Simulation summary

formula  case  theory  remark  result
CCHCHCC adsorbed on Ru(0001)  -  r2SCAN+rVV10//rev-vdW-DF2  the same calculation in rev-vdW-DF2 missed its lab check  formation energy relative to CH$_4$(g) and H$_2$(g) 5.63 eV
RhH(PF3)3 adsorbed on Rh(111) precovered with 5.1 P per nm²  1.57 nm² cell  r2SCAN+rVV10//rev-vdW-DF2  the same calculation in rev-vdW-DF2 missed its lab check on clean surfaces; the slab's lower magnetic state isn't used  E$_f$ (vs. Rh(s), HF(g), PH$_3$(g), H$_2$(g)) -7.84 eV; coverage-induced change in adsorption energy from the clean surface (positive if weaker) 1.34 eV
CHNH2 adsorbed on Si-terminated ZrSi2(021) (axes c < a < b)  -  r2SCAN+rVV10//rev-vdW-DF2  the same calculation in rev-vdW-DF2 missed its lab check  formation energy referenced to gas-phase CH$_4$, NH$_3$ and H$_2$ 0.78 eV
Ta(N(CH3)2)(NH) adsorbed on N-terminated ε-TaN(10-11)  -  optB88-vdW//rev-vdW-DF2  the same calculation in rev-vdW-DF2 missed its lab check  E$_f$ (vs. Ta(s), CH$_4$(g), NH$_3$(g), H$_2$(g)) -0.93 eV